BaSnO2S (P4/mmm) by DFT (PBE) -> cell length a 4.281 Å, unit-cell edge length c 5.062 Å, crystallographic density D_x 5.729 g cm⁻³, average nearest-neighbor distance 2.396 Å, minimum first-shell coordination distance d_min of O 2.141 Å, longest O bond length in the first coordination shell 2.141 Å